CaTiO₃/CaZrO₃ superlattice (perovskite structure, (111) orientation), space group P21/c, 3 then 1 cation planes repeated, stress-free, pseudocubic axes c ≥ b ≥ a by PBEsol (remark: the same calculation in PBEsol on the r2SCAN+rVV10 structure missed its lab check) → electronic dielectric constant along a 5.80, high-frequency dielectric constant along b 5.82, optical permittivity ε_∞ along c 5.82
interstitial H near the interface of SiO2 on Si(001), 0.5 Å into the Si from interface 1, bonded to 1 O at charge +1, bonded to 1 Si at charge -1 by TASK (remark: one site in one model; shallow levels aren't counted; its depth differs with its charge) → stable defect charge at E_F − E_V = 0, with E_V that of Si 1 e, stable charge state with the Fermi level at the conduction band minimum of Si -1 e
Ga-Zn-O in the amorphous phase (Ga:Zn at. ratio 1:2), O atom (bonded to 1 Ga and 2 Zn at 1.80 to 1.94 Å), pristine, quenched model 7 by r2SCAN (remark: such values missed their lab check; a learned potential made the glass) → ¹⁷O C_Q -3.61 MHz, quadrupole asymmetry parameter η 0.89
In-Zn-O in the amorphous phase (In:Zn at. ratio 5:1), O atom (bonded to 2 In and 1 Zn; 3.21 Å from the defect) at an O vacancy holding one H (charge +1; as H on metal; the missing O was bonded to 4 In; nearest metals In at 2.0 Å, In at 2.3 Å, In at 2.5 Å, In at 2.9 Å and Zn at 3.4 Å) by HSE06 on r2SCAN geometries (remark: such values missed their lab check; a learned potential made the glass) → ¹⁷O C_Q 2.67 MHz
the reaction Cu(hfac)(cod)* → Cu(CF3C(O)CC(CF3)O)(cod)* + H* on Al/Cu-terminated η2-CuAl(001) (axes b < c < a), cod: 1,5-cyclooctadiene, hfac: hexafluoroacetylacetonate by RPBE//rev-vdW-DF2 (remark: it probably has a faster way to split) → saddle-point energy with respect to the gaseous reactant 1.67 eV
β-Si3N4 in P63/m, Mg on Si's site next to Si on N's site, charge 0, spin 1/2, on the N site with 3 Si at a mean 1.73 Å, about Cs symmetry, nucleus: Si with 3 N at 1.75 to 1.76 Å, with the most spin by r2SCAN on HSE06 geometries (remark: the isotropic part lacks core polarization) → A_iso(²⁹Si) -638 MHz, anisotropic ²⁹Si hyperfine constant b (A∥ = a + 2b) -33.4 MHz
Zn at one N site 4.8 Å deep in the N-terminated ε-TaN(101̄1) slab by rev-vdW-DF2 → vertical position of Zn above the clean surface's outermost atoms -4.68 Å, shift of Zn from its lattice site 0.17 Å, nearest Zn–Ta separation 2.29 Å, Bader net atomic charge Q(Zn) -0.81 e, greatest distance moved by a host atom 0.31 Å
hydroxylated (101) face of α-cristobalite (SiO₂) bearing 4.9 Q³ silanols per nm², etch step (*O)SnF3 + H2O(g) → *OH + SnF3(OH)(g) (H2O breaking the last Sn-O back bond; once the site has reacted with 2 HF; Sn in place of the reacting Si atom; the site also has a dative bond to *OH), simulation cell of 1.63 nm² by RPBE//r2SCAN+rVV10 (remark: not checked against measurements) → pre-reaction adsorption energy (negative = favorable) -0.62 eV, reaction energy ΔE at the most favourable site found (isolated reactants to isolated products) 0.02 eV
Mn_Co substitutional defect at the Σ5 (310)[001] symmetric tilt GB in CoSi₂ (fluorite), 1 solute atom per 0.89 nm² by r2SCAN (remark: not checked against measurements; the host has moments that may be an artifact; the fracture surfaces are metastable) → Rice-Wang strengthening energy per solute atom (positive = strengthening, negative = embrittling), solute in its most stable site on either fracture surface -0.34 eV, change in work of separation per unit area (solute at its most stable site on either fracture surface) -0.06 J/m2, surface segregation energy from a substitutional site in bulk CoSi₂, solute at its most stable site on either fracture surface (negative if bound) -1.84 eV
IrAl in Pm-3m, N at a vacancy of Ir near Ir on Al's site by r2SCAN → point-defect relaxation volume from a 216-site supercell calculation 0.0 Å^3, nearest defect atom–Al distance 1.91 Å, QTAIM charge of the N defect atom -2.19 e
Ga-Zn-O in the amorphous phase (Ga:Zn at. ratio 1:1), O atom (bonded to 2 Ga and 1 Zn; 3.51 Å from the defect) at interstitial H (charge +1; as a hydroxyl; nearest metals Ga at 2.4 Å, Zn at 2.6 Å, Zn at 2.6 Å, Ga at 2.6 Å and Zn at 2.7 Å) by HSE06 on r2SCAN geometries (remark: such values missed their lab check; a learned potential made the glass) → ¹⁷O C_Q 5.57 MHz
monoclinic HfO2 in P21/c, F on O's site next to In on Hf's site, on the O site with 3 Hf neighbours at a mean 2.08 Å, net spin 1 μB at charge -1 and 0 μB at charge -2 by DD-r2SCAN (remark: one charge is never the lowest (negative U); it has rearranged away from the named sites; one vibration describes it poorly; such values missed their lab check) → HR factor, q = -1, starting at the q = -2 geometry 93, ħΩ (charge -1, -1/-2 configuration coordinate) 23 meV, ħΩ (charge -2, -1/-2 configuration coordinate) 25 meV